Calculated properties

formula & case & method & remark & lower limit of log10 of the uptake rate on TiN(100) over that on Si3N4 (150 °C) & lower limit of log10 of the uptake rate on TiN(100) over that on Si3N4 (250 °C) & lower limit of log10 of the uptake rate on TiN(100) over that on Si3N4 (350 °C) & upper limit of log10 of the uptake rate on TiN(100) over that on Si3N4 (150 °C) & upper limit of log10 of the uptake rate on TiN(100) over that on Si3N4 (250 °C) & upper limit of log10 of the uptake rate on TiN(100) over that on Si3N4 (350 °C) \\
\hline
bare TiN(100) versus amorphous Si3N4 with 4.3 NH2 and 4.3 NH per nm² & initial uptake of (1-ethyl-1,4-cyclohexadiene)(ethylbenzene)ruthenium after the inhibitor trimethoxy(propyl)silane (100 Pa; a full layer wherever it stays), precursor at 10 Pa & transition-state theory on rev-vdW-DF2//r2SCAN+rVV10 (no better than guessing on published processes) & this method missed its lab check on sticking probabilities; first steps on ideal surfaces, not a film's selectivity; one patch of a glass that a learned potential made; the limits are for a further step that takes 1 s or no time; the slab has a lower form; this approach missed its lab check on selectivity & 5.5 & 4.7 & 4.2 & 11.6 & 8.9 & 7.2 \\